{"formula": "reaction Rh(Me-amd)(CO)2* → Rh(Me-amd)(CO)* + CO* on Rh(111) precovered with 23.5 B per nm²", "case": "1.57 nm² cell, Me-amd: N,N'-dimethylacetamidinate", "xc": "harmonic transition-state theory on optB88-vdW//rev-vdW-DF2", "remark": "the same calculation in rev-vdW-DF2 missed its lab check on clean surfaces' barriers; the layer has a lower arrangement that the search missed; the surface itself rearranges; the search may have missed a lower arrangement of the layer; may be too fast, as any rise to the separated fragments isn't counted", "log10 of the reaction probability per collision from the gas (300 °C)": 0.0}
{"formula": "TaCl5* → TaCl4* + Cl* on H-precovered, Si-terminated TaSi2(10-12) (13.8 H/nm²)", "case": "1.53 nm² of surface per periodic cell", "xc": "harmonic transition-state theory on optB88-vdW//rev-vdW-DF2", "remark": "the same calculation in rev-vdW-DF2 missed its lab check on clean surfaces' barriers; the surface itself rearranges; any barrier to entering the layer is left out; may be too fast, as any rise to the separated fragments isn't counted", "log10 of the reaction probability per collision from the gas (300 °C, if the layer doesn't block it)": -3.9}
{"formula": "the reaction CH3CH2I* → CH2CH2I* + H* on Ru(0001) precovered with 3.1 Me-amd per nm²", "case": "1.59 nm² cell, Me-amd: N,N'-dimethylacetamidinate", "xc": "harmonic transition-state theory on RPBE//rev-vdW-DF2", "remark": "any barrier to entering the layer is left out; only an estimate, as no saddle converged; may be too fast, as any rise to the separated fragments isn't counted; a reactant or product has no intact minimum; further bonds break past the saddle", "log10 of the reaction probability per collision from the gas (300 °C, if the layer doesn't block it)": -25.7}
{"formula": "IrCl3* → IrCl2* + Cl* on Si-terminated IrSi(011) (b < a < c) with 19.1 Ir nm⁻² preadsorbed", "case": "1.57 nm² of surface per periodic cell", "xc": "harmonic transition-state theory on RPBE//rev-vdW-DF2", "remark": "the surface itself rearranges; may be too fast, as any rise to the separated fragments isn't counted", "log10 of the reaction probability per collision from the gas (300 °C)": 0.0}
{"formula": "Si2H6* → SiH3SiH2* + H* on the Si-terminated tetragonal MoSi2(112) surface with 1.8 C6H6/nm² preadsorbed", "case": "1.65 nm² of surface per periodic cell", "xc": "harmonic transition-state theory on RPBE//rev-vdW-DF2", "remark": "DFT didn't follow the whole path", "log10 of the reaction probability per collision from the gas (300 °C, if the layer doesn't block it)": -10.5}
{"formula": "the reaction Ni(CH2CHCH2)2* → Ni(CH2CHCH2)* + CH2CHCH2* on Al/Ni-terminated NiAl(110) precovered with 12.8 Al per nm²", "case": "0.94 nm² cell", "xc": "harmonic transition-state theory on rev-vdW-DF2", "remark": "this method missed its lab check on clean surfaces' barriers; the surface itself rearranges; may be too fast, as any rise to the separated fragments isn't counted", "log10 of the reaction probability per collision from the gas (300 °C)": 0.0}
{"formula": "TiCl4* → TiCl3* + Cl* on H-precovered, Al-terminated Al3Ti(110) (17.1 H/nm²)", "case": "1.4 nm² of surface per periodic cell", "xc": "harmonic transition-state theory on rev-vdW-DF2", "remark": "this method missed its lab check on clean surfaces' barriers; the search may have missed a lower arrangement of the layer; may be too fast, as any rise to the separated fragments isn't counted", "log10 of the reaction probability per collision from the gas (300 °C, if the layer doesn't block it)": 0.0}
{"formula": "the reaction Rh(CH2CHCH2)(CO)2* → Rh(CH2CCH2)(CO)2* + H* on Si-terminated MnP-type RhSi(011) (axes b < a < c) precovered with 3.8 CH2CHCH2 per nm²", "case": "1.58 nm² cell", "xc": "harmonic transition-state theory on RPBE//rev-vdW-DF2", "remark": "the layer has a lower arrangement that the search missed; the surface itself rearranges; the barrier may be too low, as DFT didn't follow the whole path; any barrier to entering the layer is left out; may be too fast, as any rise to the separated fragments isn't counted", "log10 of the reaction probability per collision from the gas (300 °C, if the layer doesn't block it)": -28.5}
{"formula": "reaction MoCp(CO)2(NO)* → Mo(cyclo[CCHCHCHCH])(CO)2(NO)* + H* on Mo(110) precovered with 4.6 NH per nm²", "case": "1.75 nm² of surface per periodic cell", "xc": "harmonic transition-state theory on rev-vdW-DF2", "remark": "this method missed its lab check on clean surfaces' barriers; the barrier may be far too high, as the path may not begin at the reactant's lowest pose; may be too fast, as any rise to the separated fragments isn't counted", "log10 of the reaction probability per collision from the gas (300 °C, if the layer doesn't block it)": 0.0}
{"formula": "reaction Ti(CH3)Cl3* → TiCl3* + CH3* on Al-terminated γ-TiAl(110) precovered with 3.7 CH3CH(CH2)CH3 per nm²", "case": "1.37 nm² of surface per periodic cell", "xc": "harmonic transition-state theory on optB88-vdW//rev-vdW-DF2", "remark": "the same calculation in rev-vdW-DF2 missed its lab check on clean surfaces' barriers; the saddle has no imaginary mode on a rigid slab; the layer rearranges into a higher form than its reference, and a lower one may exist; may include a further rebuilding of the surface; any barrier to entering the layer is left out; may be too fast, as any rise to the separated fragments isn't counted", "log10 of the reaction probability per collision from the gas (300 °C, if the layer doesn't block it)": -7.7}
{"formula": "elementary step TaI5* → TaI4* + I* on the I-precovered (5.7 per nm²) Al-terminated Al3Ta(110) surface", "case": "1.4 nm² of surface per periodic cell", "xc": "harmonic transition-state theory on RPBE//rev-vdW-DF2", "remark": "the layer rearranges into a higher form than its reference, and a lower one may exist; any barrier to entering the layer is left out; no saddle was found on the path; may be too fast, as any rise to the separated fragments isn't counted", "log10 of the reaction probability per collision from the gas (300 °C, if the layer doesn't block it)": -14.6}
{"formula": "reaction Cu(P(CH3)3)(Cp)* → Cu(cyclo[CCHCHCHCH])(P(CH3)3)* + H* on Al-terminated θ-CuAl2(001) precovered with 6.0 C2H5 per nm²", "case": "1.83 nm² of surface per periodic cell", "xc": "harmonic transition-state theory on RPBE//rev-vdW-DF2", "remark": "the barrier may be too high, as the path starts above the reactants' lowest state; the surface itself rearranges; the layer rearranges into a higher form than its reference, and a lower one may exist; the search may have missed a lower arrangement of the layer; may be too fast, as any rise to the separated fragments isn't counted", "log10 of the reaction probability per collision from the gas (300 °C, if the layer doesn't block it)": -42.5}
{"formula": "reaction Ni(EtCp)2* → Ni(EtCp)* + (EtCp)* on Ni/Si-terminated NiSi(111) precovered with 1.3 (EtCp) per nm²", "case": "1.54 nm² of surface per periodic cell", "xc": "harmonic transition-state theory on RPBE//rev-vdW-DF2", "remark": "any barrier to entering the layer is left out; DFT didn't follow the whole path", "log10 of the reaction probability per collision from the gas (300 °C, if the layer doesn't block it)": -19.4}
{"formula": "reaction Ti(CH3)2Cp2* → Ti(CH3)Cp2* + CH3* on Si-terminated C54-TiSi2(111) precovered with 17.6 Ti per nm²", "case": "1.82 nm² of surface per periodic cell", "xc": "harmonic transition-state theory on optB88-vdW//rev-vdW-DF2", "remark": "the same calculation in rev-vdW-DF2 missed its lab check on clean surfaces' barriers; the program warned about an electronic state; a lower path, on which other bonds change too, may exist; only an estimate, as no saddle converged; may be too fast, as any rise to the separated fragments isn't counted", "log10 of the reaction probability per collision from the gas (300 °C)": 0.0}
{"formula": "IrCl(CO)3* dissociation to Ir(CO)3* + Cl* on NH/Ir(111) with 5.8 NH species/nm²", "case": "1.03 nm² of surface per periodic cell", "xc": "harmonic transition-state theory on RPBE//rev-vdW-DF2", "remark": "the saddle has no imaginary mode on a rigid slab; may be too fast, as any rise to the separated fragments isn't counted", "log10 of the reaction probability per collision from the gas (300 °C, if the layer doesn't block it)": -0.7}
{"formula": "SiH3N(CH3)2* → SiH2N(CH3)2* + H* on Si-terminated PtSi(011) (b < a < c) with 17.7 Pt nm⁻² preadsorbed", "case": "1.58 nm² of surface per periodic cell", "xc": "harmonic transition-state theory on rev-vdW-DF2", "remark": "this method missed its lab check on clean surfaces' barriers; the saddle has no imaginary mode on a rigid slab; may be too fast, as any rise to the separated fragments isn't counted", "log10 of the reaction probability per collision from the gas (300 °C)": 0.0}
{"formula": "dissociation of adsorbed SiH3I to adsorbed SiH2I and H on Sc/Si-terminated ScSi(010) (unit cell with c < a < b)", "xc": "harmonic transition-state theory on optB88-vdW//rev-vdW-DF2", "remark": "the same calculation in rev-vdW-DF2 missed its lab check on barriers; the path may rise further; the barrier may be far too high, as the path may not begin at the reactant's lowest pose; it probably has a faster way to split; only an estimate, as no saddle converged", "log10 of the reaction probability per collision from the gas (300 °C)": 0.0}
{"formula": "the reaction HCl* → Cl* + H* on Si-terminated tetragonal WSi2(112) precovered with 8.0 Cl per nm²", "case": "1.24 nm² cell", "xc": "harmonic transition-state theory on RPBE//rev-vdW-DF2", "remark": "the layer has a lower arrangement that the search missed; the surface itself rearranges; counts from the reactant's rearranged layer; may include a further rebuilding of the surface", "log10 of the reaction probability per collision from the gas (300 °C, if the layer doesn't block it)": -11.4}
{"formula": "reaction Co(iPr-amd)2* → Co(CH3CH(CH3)NC(CH3)NC(CH3)CH3)(iPr-amd)* + H* on Co/Si-terminated CoSi(100) precovered with 0.6 iPr-amd per nm²", "case": "1.56 nm² cell, iPr-amd: N,N'-diisopropylacetamidinate", "xc": "harmonic transition-state theory on RPBE//rev-vdW-DF2", "remark": "DFT didn't follow the whole path; may be too fast, as any rise to the separated fragments isn't counted; may be bound too weakly, as this method favours another spin", "log10 of the reaction probability per collision from the gas (300 °C, if the layer doesn't block it)": -42.4}
{"formula": "reaction Sc(MeCp)3* → Sc(MeCp)2* + (MeCp)* on Al/Sc-terminated Al3Sc(111) precovered with 15.3 Al per nm²", "case": "2.03 nm² of surface per periodic cell", "xc": "harmonic transition-state theory on rev-vdW-DF2", "remark": "this method missed its lab check on clean surfaces' barriers; the barrier may be too high, as the path starts above the reactants' lowest state; only an estimate, as no saddle converged; may be too fast, as any rise to the separated fragments isn't counted", "log10 of the reaction probability per collision from the gas (300 °C)": -3.4}
{"formula": "elementary step RuH2(PF3)4* → RuH(PF3)4* + H* on RuAl(100) (Al termination) with CH3 pre-adsorbed at 2.5 per nm²", "case": "1.61 nm² of surface per periodic cell", "xc": "harmonic transition-state theory on r2SCAN+rVV10//rev-vdW-DF2", "remark": "the same calculation in rev-vdW-DF2 missed its lab check on clean surfaces' barriers; any barrier to entering the layer is left out; only an estimate, as no saddle converged; may be too fast, as any rise to the separated fragments isn't counted", "log10 of the reaction probability per collision from the gas (300 °C, if the layer doesn't block it)": -0.5}
{"formula": "Si3H8* → SiH3SiH2SiH2* + H* on Ru/Si-terminated CsCl-type RuSi(110) with 12.3 F/nm² preadsorbed", "case": "0.97 nm² of surface per periodic cell", "xc": "harmonic transition-state theory on rev-vdW-DF2", "remark": "this method missed its lab check on clean surfaces' barriers; the layer has a lower arrangement that the search missed; the surface itself rearranges; counts from the reactant's rearranged layer; may include a further rebuilding of the surface", "log10 of the reaction probability per collision from the gas (300 °C, if the layer doesn't block it)": 0.0}